{"formula": "monoclinic Nb3AsTeI5", "sg": "Pm, monoclinic", "xc": "a sum over the Fermi surface (r2SCAN on LDA's structure, without spin-orbit coupling)", "average plasma frequency [eV]": 1.00, "ħω_p (minimum over directions) [eV]": 0.40, "maximum plasma frequency over all directions [eV]": 1.61, "v_F (rms) [10⁵ m/s]": 1.76, "ρλ [10⁻¹⁶ Ω m²]": 114.5, "ρλ along the best axis [10⁻¹⁶ Ω m²]": 55.6}